Simulation summary

We ran HSE06 on r2SCAN geometries on a Ga atom (bonded to 4 O; 3.94 Å from the defect) at interstitial H (charge -1; as H on metal; nearest metals Ga at 1.5 Å, Ga at 2.5 Å, Zn at 2.8 Å, Ga at 3.3 Å and Ga at 3.4 Å) in underdense amorphous InGaZnO$_{4}$ of density 5.53 g/cm³ (remark: such values missed their lab check; a learned potential made the glass; usually not the lowest form at this charge; includes a lasting rearrangement of the glass) and found that its quadrupole coupling C_Q of ⁷¹Ga is -20.8 MHz.